DFT results

Q: What does GGA-PBEsol give for the (110) surface of face-centered cubic titanium (5.7 Å thick)?
A: The mean distance to the nearest neighbour is 2.695 Å, the distance between the film's outermost nuclei is 4.050 Å and the shortest distance between two atoms is 2.695 Å.

Task: estimate the GGA-PBE result for the (10-11) surface of indium (In) (R-3m) (5.8 Å thick).
Answer: mean distance to the nearest neighbour 3.263 Å, distance between the film's outermost nuclei 2.866 Å and shortest distance between two atoms 3.263 Å

Q: What does GGA-PBEsol give for the (001) surface of PtPdGeSi (P2_1/m) (18.2 Å thick)?
A: The mean distance to the nearest neighbour is 2.435 Å, the distance between the film's outermost nuclei is 17.32 Å and the shortest distance between two atoms is 2.380 Å.

Task: estimate the PBE+D3(BJ) result for a freestanding sheet of ordered InSe0.5S0.5 (P-3m1) (2-layer slab).
Answer: mean distance to the nearest neighbour 2.601 Å, height between the outermost atoms 13.59 Å and mean spacing of the layers 8.398 Å

Q: What does GGA-PBE give for the (010) surface of lead sesquioxide (Pb2O3) (P2_1/c) (8.6 Å thick)?
A: The mean distance to the nearest neighbour is 2.171 Å, the distance between the film's outermost nuclei is 7.661 Å and the shortest distance between two atoms is 2.064 Å.

Task: estimate the GGA-PBEsol result for the (010) surface of ZrTi2N3 (Immm) (8.7 Å thick).
Answer: mean distance to the nearest neighbour 2.080 Å, distance between the film's outermost nuclei 6.584 Å and shortest distance between two atoms 2.015 Å

Q: What does GGA-PBEsol give for the (100) surface of Hf4N3 (I4/mmm) (9.0 Å thick)?
A: The mean distance to the nearest neighbour is 2.181 Å, the distance between the film's outermost nuclei is 6.910 Å and the shortest distance between two atoms is 2.128 Å.

Task: estimate the GGA-PBEsol result for the (010) surface of YScInN3 (Imm2) (7.0 Å thick).
Answer: mean distance to the nearest neighbour 2.271 Å, distance between the film's outermost nuclei 4.674 Å and shortest distance between two atoms 2.214 Å

Q: What does r²SCAN give for the (110) surface of TiGeSi (F222) (8.4 Å thick)?
A: The mean distance to the nearest neighbour is 2.529 Å, the distance between the film's outermost nuclei is 7.514 Å and the shortest distance between two atoms is 2.482 Å.

Q: What does GGA-PBEsol give for the (010) surface of ordered NbAs0.5P0.5 (Pc) (9.6 Å thick)?
A: The mean distance to the nearest neighbour is 2.494 Å, the distance between the film's outermost nuclei is 8.705 Å and the shortest distance between two atoms is 2.383 Å.

Q: What does GGA-PBEsol give for the (11-20) surface of Ge3C (R3m) (5.4 Å film)?
A: The mean distance to the nearest neighbour is 2.093 Å, the distance between the film's outermost nuclei is 4.794 Å and the shortest distance between two atoms is 1.907 Å.

Task: estimate the GGA-PBEsol result for a (11-20) thin film of nickel arsenide (NiAs) (~7 Å thick, outermost Ni replaced by Mn).
Answer: mean distance to the nearest neighbour 2.385 Å, height between the outermost atoms 5.587 Å and distance from a replaced site to the nearest atom of the rest of the film 2.370 Å

Task: estimate the PBE+D3(BJ) result for a freestanding sheet of TaMoSe2S2 (Cm) (2-layer slab).
Answer: mean distance to the nearest neighbour 2.467 Å, height between the outermost atoms 9.306 Å and mean spacing of the layers 6.056 Å

Q: What does DFT-LDA give for the (100) surface of ScInN2 (C2/m) (20.4 Å film)?
A: The mean distance to the nearest neighbour is 2.220 Å, the distance between the film's outermost nuclei is 18.18 Å and the shortest distance between two atoms is 2.121 Å.

Q: What does GGA-PBEsol give for the (11-20) surface of barium disilicide (BaSi2) (P6/mmm) (12.3 Å thick)?
A: The mean distance to the nearest neighbour is 2.714 Å, the distance between the film's outermost nuclei is 10.74 Å and the shortest distance between two atoms is 2.350 Å.

Q: What does GGA-PBEsol give for the (001) surface of keatite (SiO2) (P43212) (4.6 Å film)?
A: The mean distance to the nearest neighbour is 1.584 Å, the distance between the film's outermost nuclei is 4.207 Å and the shortest distance between two atoms is 1.539 Å.

Q: What does GGA-PBE give for the (100) surface of FePCl (Pmn2_1) (8.3 Å thick) (remark: doubtful)?
A: The mean distance to the nearest neighbour is 2.136 Å, the distance between the film's outermost nuclei is 6.912 Å and the shortest distance between two atoms is 2.043 Å.

Task: estimate the GGA-PBEsol result for a (101) thin film of dicobalt boride (Co2B) (~8 Å thick, outermost B replaced by C).
Answer: mean distance to the nearest neighbour 1.993 Å, height between the outermost atoms 6.649 Å and distance from a replaced site to the nearest atom of the rest of the film 1.945 Å

Task: estimate the r²SCAN result for the (11-20) surface of ordered CaSe0.5Te0.5 (R3m) (7.1 Å thick).
Answer: mean distance to the nearest neighbour 2.834 Å, distance between the film's outermost nuclei 5.222 Å and shortest distance between two atoms 2.739 Å

Q: What does GGA-PBE give for the (010) surface of Ir5CoAl6 (Cmmm) (19.1 Å thick)?
A: The mean distance to the nearest neighbour is 2.537 Å, the distance between the film's outermost nuclei is 17.16 Å and the shortest distance between two atoms is 2.470 Å.

Task: estimate the GGA-PBE result for the (100) surface of LaScTe (P4/nmm) (6.7 Å thick).
Answer: mean distance to the nearest neighbour 3.117 Å, distance between the film's outermost nuclei 4.458 Å and shortest distance between two atoms 3.027 Å

Q: What does DFT-LDA give for the (11-20) surface of Cd3SeTe2 (P3m1) (6.7 Å thick)?
A: The mean distance to the nearest neighbour is 2.644 Å, the distance between the film's outermost nuclei is 4.958 Å and the shortest distance between two atoms is 2.542 Å.

Task: estimate the GGA-PBEsol result for the (110) surface of ordered Zr0.5Hf0.5N (P4/mmm) (11.3 Å thick).
Answer: mean distance to the nearest neighbour 2.218 Å, distance between the film's outermost nuclei 9.244 Å and shortest distance between two atoms 2.143 Å

Q: What does rev-vdW-DF2 give for a freestanding sheet of α-molybdenum ditelluride (4-layer slab)?
A: The mean distance to the nearest neighbour is 2.729 Å, the height between the outermost atoms is 24.90 Å and the mean spacing of the layers is 7.095 Å.